Calculated properties

A sheet of CaBr2 was studied in RPBE, where its mean in-plane Young's modulus of the sheet equals 19.73 N/m.

A freestanding sheet of GeSe was studied in optB88-vdW (remark: doubtful: it relaxed to a cell whose proportions differ from the given one's by over 8%), where its mean in-plane Young's modulus of the sheet equals 24.60 N/m.

Within PBEsol, a freestanding sheet of ordered Sn$_{0.5}$Ge$_{0.5}$S is found to have a mean in-plane Young's modulus of the sheet of 32.77 N/m.

Within PET-OMat-S (machine-learned potential), a freestanding sheet of CdS is found to have a mean in-plane Young's modulus of the sheet of 59.03 N/m.

A freestanding sheet of ordered In$_{0.5}$Ga$_{0.5}$Te was studied in PBE, where its mean in-plane Young's modulus of the sheet equals 44.69 N/m.

A freestanding sheet of GeIn$_{2}$Te$_{4}$ was studied in PET-MAD-S 1.6 (machine-learned potential), where its mean in-plane Young's modulus of the sheet equals 51.87 N/m.

A freestanding sheet of AlN was studied in PBEsol, where its mean in-plane Young's modulus of the sheet equals 112.0 N/m.

A freestanding sheet of ordered W$_{0.5}$Mo$_{0.5}$Te$_{2}$ was studied in r²SCAN, where its mean in-plane Young's modulus of the sheet equals 86.74 N/m.

A freestanding sheet of MoSSe was studied in LDA, where its mean in-plane Young's modulus of the sheet equals 128.2 N/m.

A sheet of InS was studied in PET-MAD-S 1.6 (machine-learned potential), where its mean in-plane Young's modulus of the sheet equals 56.14 N/m.

Within PET-MAD-S 1.6 (machine-learned potential), a freestanding sheet of ordered Cd$_{0.5}$Zn$_{0.5}$Cl$_{2}$ is found to have a mean in-plane Young's modulus of the sheet of 32.53 N/m.

A sheet of GaTe was studied in PBE, where its mean in-plane Young's modulus of the sheet equals 52.83 N/m.

Within PET-OMAD-S (machine-learned potential), a freestanding sheet of SnSe is found to have a mean in-plane Young's modulus of the sheet of 24.00 N/m.

Within PBE+D3(BJ), a sheet of LuInAsCl is found to have a mean in-plane Young's modulus of the sheet of 54.69 N/m.

Within PBE, a freestanding sheet of BSb is found to have a mean in-plane Young's modulus of the sheet of 87.75 N/m.

A sheet of TiS2 was studied in PBE, where its mean in-plane Young's modulus of the sheet equals 70.39 N/m.

A freestanding sheet of GeTe was studied in PBEsol, where its mean in-plane Young's modulus of the sheet equals 49.67 N/m.

Within Stillinger-Weber (force field), a freestanding sheet of WS$_{2}$ is found to have a mean in-plane Young's modulus of the sheet of 123.3 N/m.

Within PET-OMat-S (machine-learned potential), a freestanding sheet of NbTeSe is found to have a mean in-plane Young's modulus of the sheet of 38.56 N/m.

Within PET-OMat-S (machine-learned potential), a sheet of BiTeI is found to have a mean in-plane Young's modulus of the sheet of 24.00 N/m.

A freestanding sheet of SnSeTe was studied in PET-OMAD-S (machine-learned potential), where its mean in-plane Young's modulus of the sheet equals 33.91 N/m.

A freestanding sheet of BiSbTe$_{3}$ was studied in PET-OMat-S+D3(BJ) (machine-learned potential), where its mean in-plane Young's modulus of the sheet equals 44.60 N/m.

Within r2SCAN+D3(BJ)-ATM, a sheet of TiSTe is found to have a mean in-plane Young's modulus of the sheet of 59.65 N/m.

Within PET-OMAD-S (machine-learned potential), a sheet of CdI2 is found to have a mean in-plane Young's modulus of the sheet of 21.37 N/m.

Within SevenNet-l3i5 (machine-learned potential), a freestanding sheet of Zr$_{3}$SnS$_{8}$ is found to have a mean in-plane Young's modulus of the sheet of 54.08 N/m.

Within PBE, a freestanding sheet of ordered W$_{0.5}$Mo$_{0.5}$S$_{2}$ is found to have a mean in-plane Young's modulus of the sheet of 136.0 N/m.

A freestanding sheet of ordered In$_{0.5}$Ga$_{0.5}$S was studied in PBEsol, where its mean in-plane Young's modulus of the sheet equals 67.16 N/m.

Within MACE-MPA-0 (machine-learned potential), a freestanding sheet of WSSe is found to have a mean in-plane Young's modulus of the sheet of 122.7 N/m.

Within PET-OMat-S (machine-learned potential), a freestanding sheet of WTaS$_{3}$Se is found to have a mean in-plane Young's modulus of the sheet of 85.82 N/m.

A sheet of PdS2 was studied in PBEsol, where its mean in-plane Young's modulus of the sheet equals 64.73 N/m.

Within SevenNet-l3i5 (machine-learned potential), a freestanding sheet of PbO$_{2}$ is found to have a mean in-plane Young's modulus of the sheet of 59.51 N/m.

A sheet of GeSb2S4 was studied in PBEsol, where its mean in-plane Young's modulus of the sheet equals 96.79 N/m.